Computed values

- Pd3Cu2Au8 (space group P2/m, monoclinic): r2SCAN states at the Fermi level per eV per atom of its element (Pd 4d) 0.42, states at the Fermi level per eV per atom of its element (Cu 3d) 0.097, states at the Fermi level per eV per atom of its element (Au 5d) 0.084
- VSeBr (space group C2/m, monoclinic): r2SCAN+rVV10 volume 23.3 Å³/atom
- Hf4TiZn3 (space group P4/mmm, tetragonal): r2SCAN field gradient Vzz (Ti) 3.40 ×10²¹ V/m², field gradient's asymmetry (Ti) 0.00, quadrupole coupling size (Ti) 20.3 MHz, highest NQR line (Ti) 4.35 MHz
- Y2Pd3ZnSi4 (space group P-4m2, tetragonal): r2SCAN plasma frequency 4.96 eV, rms Fermi velocity 7.58 ×10⁵ m/s, resistivity times mean free path 15.6 ×10⁻¹⁶ Ω m², lowest plasma frequency 3.40 eV, highest plasma frequency 5.57 eV, resistivity times mean free path along best axis 12.4 ×10⁻¹⁶ Ω m²
- Li2PbPuCl8 (space group P-1): r2SCAN+U site moments (Pu) 3.86 μB
- CsRbSiTeS2 (space group C2/m, monoclinic): r2SCAN+rVV10 formation energy -1.16 eV/atom
- PdCu2Au6 (space group C2/m, monoclinic): r2SCAN absorption of a small sphere in water (400 to 700 nm) 25 μm²/μm³, absorption of a small sphere in water (700 to 1350 nm) 4.1 μm²/μm³
- Ni2Pd2GeSi (space group P4mm, tetragonal): r2SCAN bulk modulus 187 GPa
- Yb7Ni4InGe12 (space group P4/m, tetragonal): r2SCAN net spin moment (with spin-orbit coupling) 0.64 μB per formula unit
- Ru2ZnP (space group Cmcm, orthorhombic): r2SCAN interband ε2 (3 eV) 16, interband ε2 (5 eV) 8.2
- V3Se2S2 (space group C2/m, monoclinic): r2SCAN shear modulus 55.3 GPa, Young's modulus 133 GPa, Poisson ratio 0.20, density 4.89 g/cm³, hydrostatic bulk modulus 74.1 GPa, universal anisotropy index 0.25
- C5H4ClGeNOS (space group P21/c): r2SCAN+rVV10 hole mass (at 2° from the normal to the bc plane) 2.5 m_e, hole mass (at 2° from c) 6.8 m_e, hole mass (along b) 11 m_e
- Rb2Fe2I7 (space group Cm): r2SCAN+U+rVV10 field gradient Vzz (Rb) 1.91 ×10²¹ V/m², field gradient's asymmetry (Rb) 0.71, quadrupole coupling size (Rb) 6.17 MHz, highest NQR line (Rb) 3.34 MHz
- Hf4PtGa3 (space group Pmm2, orthorhombic): r2SCAN formation energy -0.71 eV/atom
- SrCaZn2Ga2 (space group P-3m1): r2SCAN plasma frequency 3.85 eV, rms Fermi velocity 6.71 ×10⁵ m/s, resistivity times mean free path 23.5 ×10⁻¹⁶ Ω m², lowest plasma frequency 3.75 eV, highest plasma frequency 3.89 eV, resistivity times mean free path along best axis 23.2 ×10⁻¹⁶ Ω m²
- La2Pd3Ag6 (space group P-62m, hexagonal): r2SCAN plasma frequency 3.58 eV, rms Fermi velocity 5.29 ×10⁵ m/s, resistivity times mean free path 21.9 ×10⁻¹⁶ Ω m², lowest plasma frequency 3.36 eV, highest plasma frequency 3.99 eV, resistivity times mean free path along best axis 18.3 ×10⁻¹⁶ Ω m²
- Na3Mg2UTe6 (space group C2/m, monoclinic): r2SCAN+rVV10 nearest neighbours (Mg–Te) 2.98 Å, nearest neighbours (U–Te) 3.00 Å, nearest neighbours (Na–Te) 3.19 Å
- Nb6MnRh (space group I4/mmm, tetragonal): r2SCAN states at the Fermi level per eV per atom of its element (Nb 4d) 0.56, states at the Fermi level per eV per atom of its element (Mn 3d) 0.61, states at the Fermi level per eV per atom of its element (Rh 4d) 0.30
- MgIr3In2 (space group P4/mmm, tetragonal): r2SCAN states at the Fermi level per eV per atom of its element (Ir 5d) 0.28, states at the Fermi level per eV per atom of its element (In 5s) 0.009, states at the Fermi level per eV per atom of its element (In 5p) 0.085
- Pb3Te2I2 (space group C2/m, monoclinic): r2SCAN+rVV10 formation energy -0.57 eV/atom
- MgTi2Pt2CuZn2 (space group P-4m2, tetragonal): r2SCAN formation energy -0.56 eV/atom
- LiTeF5 (space group Cc): r2SCAN electron density of states mass 2.3 m_e, effective density of conduction states at 300 K 8.5e+19 per cm³, distance to the next conduction band 0.34 eV, hole mass 7.3 m_e, hole density of states mass 7.0 m_e, effective density of valence states at 300 K 4.7e+20 per cm³
- KBaPS4 (space group Pnma, orthorhombic): HSE06 theoretical band gap 3.30 eV
- LaNi5Si2 (space group Immm, orthorhombic): r2SCAN elastic constant (C44) 39.7 GPa, elastic constant (C55) 88.3 GPa, elastic constant (C66) 64.3 GPa
- Mg4RhIrSi2 (space group P-6m2, hexagonal): r2SCAN formation energy -0.61 eV/atom
- Y6Sn5 (space group Ibam, orthorhombic): r2SCAN states at the Fermi level per eV per atom of its element (Y 4d) 0.69, states at the Fermi level per eV per atom of its element (Sn 5s) 0.017, states at the Fermi level per eV per atom of its element (Sn 5p) 0.37
- FeRh5Zn2B2 (space group P4/mbm, tetragonal): r2SCAN field gradient Vzz (Fe) -3.15 ×10²¹ V/m², field gradient's asymmetry (Fe) 0.35, field gradient Vzz (Zn) -1.24 ×10²¹ V/m², field gradient's asymmetry (Zn) 0.18, quadrupole coupling size (Zn) 3.64 MHz, highest NQR line (Zn) 1.09 MHz
- EuWF6 (space group C2/m, monoclinic): r2SCAN+U states at the Fermi level 0.78 per eV per atom
- Ag3MnCl6 (space group P2_1/c, monoclinic): r2SCAN+U magnetic moment 0.40 μB/atom
- DyNiGe2 (space group Cmcm, orthorhombic): r2SCAN electrons per atom (filled shells, Dy 5d) 2.2, band centre from the Fermi level (filled shells, Dy 5d) -2.95 eV, electrons per atom (filled shells, Ni 3d) 8.9, band centre from the Fermi level (filled shells, Ni 3d) -2.45 eV, electrons per atom (filled shells, Ge 4s) 1.4, band centre from the Fermi level (filled shells, Ge 4s) -9.32 eV
- SrMnGe2O6 (space group C2/c): r2SCAN+U bulk modulus 102 GPa
- La2ZnPtO6 (space group C2/m): r2SCAN shifted to the HSE06 gap refractive index at 589 nm (along b) 2.35, refractive index at 589 nm (at 55° from a) 2.36, refractive index at 589 nm (at 20° from c) 2.42